{"formula": "W2MoV3Si3", "sg": "I4mm", "xc": "MS2", "remark": "doubtful: it includes the strain energy of another functional's geometry", "enthalpy of formation [eV/atom]": -0.2}
{"formula": "MnFe3Pt4", "sg": "I4/mmm", "xc": "DFT-PBE", "remark": "not the ground state", "enthalpy of formation [eV/atom]": -0.2}
{"formula": "AgSbOS", "sg": "P3m1", "xc": "MACE-MPA-0 (machine-learned potential)", "remark": "doubtful: it relaxed to a cell whose proportions differ from the given one's by over 8%", "enthalpy of formation [eV/atom]": -0.4}
{"formula": "AlGaSb2", "sg": "P-4m2", "xc": "PET-OMAD-S (machine-learned potential)", "enthalpy of formation [eV/atom]": -0.1}
{"formula": "CSn3", "sg": "P-4m2", "xc": "DFT-PBE", "enthalpy of formation [eV/atom]": 0.7}
{"formula": "AgNiRhF6", "sg": "P42nm", "xc": "PBE+U", "enthalpy of formation [eV/atom]": -1.8}
{"formula": "ordered Si0.5Sn0.5", "sg": "Cm", "xc": "DFT-PBE", "enthalpy of formation [eV/atom]": 0.2}
{"formula": "MgCuZn2O4", "sg": "Pm", "xc": "MACE-MPA-0 (machine-learned potential)", "enthalpy of formation [eV/atom]": -1.6}
{"formula": "Ta2CSi", "sg": "R-3m", "xc": "PET-MAD-S 1.6 (machine-learned potential)", "enthalpy of formation [eV/atom]": -0.5}
{"formula": "W3Ge2Si4", "sg": "Fmm2", "xc": "MS2", "remark": "doubtful: it includes the strain energy of another functional's geometry", "enthalpy of formation [eV/atom]": -0.1}
{"formula": "HfPtSe4", "sg": "P2/m", "xc": "vdW-DF2", "enthalpy of formation [eV/atom]": -0.8}
{"formula": "NbWS2Se2", "sg": "P-6m2", "xc": "PET-OMat-S (machine-learned potential)", "remark": "doubtful: it includes the strain energy of another functional's geometry", "enthalpy of formation [eV/atom]": -0.8}
{"formula": "Sr2TiNbO6", "sg": "P4/mmm", "xc": "PW91", "remark": "doubtful: it includes the strain energy of another functional's geometry", "enthalpy of formation [eV/atom]": -3.1}
{"formula": "WPt2S6", "case": "free-standing 2D crystal", "xc": "DFT-PBE", "remark": "doubtful: it includes the strain energy of another functional's geometry", "enthalpy of formation [eV/atom]": 0.0}
{"formula": "W2MoS5Se", "sg": "Cm", "xc": "PET-MAD-S 1.6+D3(BJ) (machine-learned potential)", "enthalpy of formation [eV/atom]": -1.0}
{"formula": "MgB2H8", "sg": "P-3m1", "xc": "PBEsol+D3(BJ)", "remark": "doubtful: it includes the strain energy of another functional's geometry", "enthalpy of formation [eV/atom]": -0.1}